Computed values

| compound | symmetry | case | functional | remark | result | experiment |
|---|---|---|---|---|---|---|
| InAuO$_2$ | P6$_3$/mmc, #194 | - | MACE-MPA-0 (machine-learned potential) | - | formation energy per atom -1.11 eV atom⁻¹ | - |
| MoSnS$_4$ | P$\bar{6}$m2, #187 | - | DFT-LDA | - | lowest q = 0 optical phonon frequency ν$_{opt}$ (minus sign if imaginary) 37.38 cm⁻¹ | - |
| Zr$_5$HfN$_6$ | P$\bar{6}$m2, #187 | - | PET-OMat-S (machine-learned potential) | without LO-TO splitting | top zone-centre optical mode 621 cm⁻¹ | - |
| ordered Ga$_{1.5}$Al$_{0.5}$O$_3$ | Cm, #8 | uniaxial strain ∥ [010]: -3.6% | GFN1-xTB (tight binding) | - | total energy per atom referenced to zero strain 7.401 meV per atom; applied uniaxial stress (σ > 0 for tension) -6.114 GPa | - |
| BiGaO3 | C2/m | - | GGA-PBE | - | shortest bond length from O to its first coordination sphere 1.946 Å; longest O–X distance (X = first-shell neighbor) 2.135 Å | - |
| NiPt$_3$Si$_4$ | Pm, #6 | under biaxial strain of +2% in the (001) plane, other dimensions fixed | GGA-PBEsol | - | mean nearest-neighbor separation 2.390 Å; shortest bond length from Ni to its first coordination sphere 2.363 Å; longest Ni–X distance (X = first-shell neighbor) 2.866 Å | - |
| Mo$_3$C$_2$ | P6$_3$/mmc, #194 | - | PET-MAD-S 1.6 (machine-learned potential) | - | formation energy per atom 0.13 eV atom⁻¹ | Mo3C2 (phase not stated): formation enthalpy = -64 kJ/mol |
| TaPb$_2$YO$_6$ | P4/mmm, #123 | in the unit cell of ScPb$_2$TaO$_6$ | SevenNet-0 (machine-learned potential) | - | lowest q = 0 optical phonon frequency ν$_{opt}$ (minus sign if imaginary) -235.6 cm⁻¹ | - |
| MoNb$_3$O$_8$ | Cmmm, #65 | - | HSEsol | - | calculated VBM–CBM gap 0.00 eV | - |
| AlAuRu$_3$B$_7$ | Pm, #6 | under biaxial strain of +2% in the (001) plane | GGA-PBEsol | - | calculated VBM–CBM gap 0.00 eV | - |
| ordered Nb$_{0.5}$Ta$_{0.5}$Si$_2$ | Amm2, #38 | - | SevenNet-l3i5 (machine-learned potential) | - | lowest q = 0 optical phonon frequency ν$_{opt}$ (minus sign if imaginary) 87.53 cm⁻¹ | - |
| ZrSSe | - | sheet | GGA-PBEsol | - | calculated E$_g$^dir 0.638 eV | - |
| MoW$_2$Si$_6$ | C222, #21 | under biaxial strain of +1% in the (001) plane | GGA-PBE | without LO-TO splitting | top zone-centre optical mode 411 cm⁻¹ | - |
| ordered Hg$_{0.5}$Zn$_{0.5}$O | P3m1, #156 | - | revPBE | - | mean atomic volume 15.4 Å3/atom | - |
| AlCuCo | F$\bar{4}$3m, #216 | - | PET-OMat-S (machine-learned potential) | - | bulk modulus B 120 GPa | - |
| InAu2Sb3 | P3m1 | at 1.5 GPa | r2SCAN meta-GGA | - | mean atomic volume 30.0 Å3/atom | - |